{"compound": "ordered Cs1.5Rb0.5CdPb", "space_group": "#6", "system": "V_Cs[0] (site 3 of 3), 32-atom simulation cell", "method": "r²SCAN50", "remark": "doubtful", "calculated largest gap near EF [eV]": 1.683, "calculated E_gap (HOMO-LUMO) [eV]": 1.683}
{"compound": "Pb4SnS2Se3 (010)", "space_group": "#8", "system": "slab thickness = 6.4 Å", "method": "TM", "E_vac − E_VBM [eV]": 4.43}
{"compound": "SnSbTe3", "space_group": "#11", "system": "isolated sheet, 2-layer stack", "method": "DFT-PBEsol", "mean density of states in a window of roughly ±0.2 eV centred on EF [states/eV per atom]": 0.508}
{"compound": "Mg3Cd4S4Se3", "space_group": "#1", "method": "DFT (r2SCAN)", "unit-cell edge length a [angstrom]": 4.174, "lattice parameter b [angstrom]": 9.288, "c lattice constant [angstrom]": 10.22}
{"compound": "Nb5Cr4Fe (110)", "space_group": "#123", "system": "slab thickness = 4.3 Å", "method": "DFT-PBEsol", "net magnetic moment μ [μB/atom]": 0.56}
{"compound": "ZrGeSiN4", "space_group": "I212121", "system": "neutral N vacancy (4-fold site), 28-atom cell", "method": "HISS", "calculated E_gap (HOMO-LUMO) [eV]": 1.154, "total magnetization of the cell [μB]": 1, "largest local magnetic moment (spin contribution) [μB]": 0.084}
{"compound": "K2ScInO4", "space_group": "#10", "method": "DFT-PBEsol", "remark": "doubtful", "hole eff. mass (directional harmonic avg.) [m_0]": 1.264}
{"compound": "ordered Mg0.1Cd0.1Zn0.8Te", "space_group": "#1", "method": "hybrid DFT (HSE06)", "calculated largest gap near EF [eV]": 2.118, "calculated E_gap (HOMO-LUMO) [eV]": 2.118}
{"compound": "PdSe2", "space_group": "#205", "system": "Be_Pd, site fraction 1/16", "method": "DFT (r2SCAN)", "unit-cell edge length a [angstrom]": 6.220, "mean dopant-site bond length (CN = 6) [angstrom]": 2.521, "volume change per atom [%]": -0.810}
{"compound": "ordered In0.5Ga0.375Al0.125P", "space_group": "#6", "system": "V_In[0] (site 1 of 4), 32-atom simulation cell", "method": "DFT (r2SCAN)", "largest local magnetic moment (spin contribution) [μB]": 0.468}
{"compound": "SrCa2Mg9", "space_group": "#166", "system": "V_Mg[0] (site 3 of 3), 48-site supercell, all Δμ = 0 relative to the elemental phases", "method": "r²SCAN+D3(BJ)-ATM", "E_form [eV]": 1.04}
{"compound": "TiPbO4", "space_group": "#109", "method": "r²SCAN+rVV10", "calculated largest gap near EF [eV]": 1.561, "calculated E_gap (HOMO-LUMO) [eV]": 1.561}